First-principles data

Task: estimate the r2SCAN on r2SCAN+rVV10 geometries result for a surface In atom (bonded to 5 O, and to O of the adsorbate; 0.9 Å below the adsorbate-free surface's top heavy atom; one of 2 alike) beside reacted acetylacetone (enol) (split into C5H7O2 (on In) and H (on O)) on adsorbate-free In2O3(111) in the bixbyite structure (coverage 0.56 per nm²) (remark: other products may be lower).
Answer: initial-state Bader charge of In (no core hole) 1.95 e, Q_Bader of In (final state, incl. core-hole charge) 2.40 e and spread of the In 3d5/2 initial-state shifts across like atoms (highest minus lowest) 0.12 eV

Task: estimate the r2SCAN+rVV10 result for one In atom on free-standing monolayer h-BN with a single B vacancy (where it lands).
Answer: atoms-in-molecules (AIM) charge on In 1.59 e, atomic moment of indium by Hirshfeld analysis 0.00 μB, N↑ − N↓ 0 μB and shortest In-N distance 1.98 Å

Task: estimate the r2SCAN meta-GGA result for In(Al) in NiAl (space group Pm-3m).
Answer: partial charge on indium from Bader analysis 0.19 e, local magnetic moment on In 0.0 μB, trace of the relaxation volume tensor 7.3 Å^3, minimum In-Ni distance 2.58 Å and minimum In-Al distance 2.89 Å

Q: What does r2SCAN meta-GGA give for Zn(i) in InGaZnO4 (space group P2/m) (Ga and Zn ordered in rows, charge +2, on the In site with 6 O at 2.17 to 2.23 Å) (remark: metastable, as the same atoms form a lower defect)?
A: The In Bader charge (one atom, 1.2 Å from the defect center) is 1.78 e, the Zn Bader charge (one atom, 1.3 Å from the defect center) is 1.19 e, the 2-atom average of the O net atomic charge (Bader) at 2.1 Å from the defect center is -1.27 e, the O Bader charge (one atom, 2.3 Å from the defect center) is -1.28 e, the 2-atom average of the O net atomic charge (Bader) at 2.4 Å from the defect center is -1.25 e and the O Bader charge (one atom, 2.5 Å from the defect center) is -1.27 e.